Calculated properties

## CaLaC12 [P4/mmm, No. 123]
rev-vdW-DF2 results
formation energy per atom: 1.47 eV atom⁻¹

## Li2FeTe2 [P-4m2, No. 115]
PET-OMat-S (machine-learned potential) results
remark: not the ground state
formation energy per atom: -0.50 eV atom⁻¹

## SnSiO4 [P-3m1, No. 164]
GGA-PBE results
formation energy per atom: -1.80 eV atom⁻¹

## SnMgTiTe4 [R3m, No. 160]
rVV10 results
formation energy per atom: -0.46 eV atom⁻¹

## Cd2CoGe2O7 [P-421m, No. 113]
PBE+U results
formation energy per atom: -1.71 eV atom⁻¹

## Ti2HfCN2 [C2/c]
GGA-PBEsol results
formation energy per atom: -1.64 eV atom⁻¹

## Fe6VSi4 [R-3m, No. 166]
GGA-PBE results
formation energy per atom: -0.36 eV atom⁻¹

## Bi2PbSnO6 [R-3]
GGA-PBEsol results
formation energy per atom: -1.31 eV atom⁻¹

## Mg2Cd2HgSe5 [P3m1, No. 156]
PET-MAD-S 1.6 (machine-learned potential) results
formation energy per atom: -0.94 eV atom⁻¹

## TiSn3O6 [P4/mmm]
GGA-PBEsol results
formation energy per atom: -1.83 eV atom⁻¹

## HfZrNb2O8 [P2]
DFT-LDA results
remark: doubtful: it includes the strain energy of another functional's geometry
formation energy per atom: -3.38 eV atom⁻¹

## In2GaSe3 [P-3m1]
revPBE results
formation energy per atom: -0.37 eV atom⁻¹

## HgZnSTe [R3m, No. 160]
PET-OMat-S (machine-learned potential) results
formation energy per atom: -0.28 eV atom⁻¹

## MgZnAl4O8 [F-43m]
GGA-PBE results
formation energy per atom: -2.81 eV atom⁻¹

## Hf2ZrN2 [R-3m, No. 166]
GGA-PBEsol results
remark: doubtful: it includes the strain energy of another functional's geometry
formation energy per atom: -1.79 eV atom⁻¹

## Na2Ag2SeTe [P4mm]
DFT-LDA results
formation energy per atom: -0.55 eV atom⁻¹